Computed values

A (110) film of InN (about 11 Å thick) was studied in DFT-PBEsol, where its lattice constant a equals 3.528 Å, its lattice constant b equals 4.989 Å, its mean distance to the nearest neighbour equals 2.120 Å and its height between the outermost atoms equals 8.930 Å.
Within DFT-PBE, a N-on-O substitution (2-fold site) in orthorhombic SnAlCuO$_4$ (space group Imma) (dopant: N, 12.5%) is found to have a lattice constant a of 5.834 Å, a lattice constant b of 6.255 Å, a lattice constant c of 8.779 Å, a mean distance from the doped site to its nearest neighbour of 1.894 Å and a change in volume per atom of -0.331 %.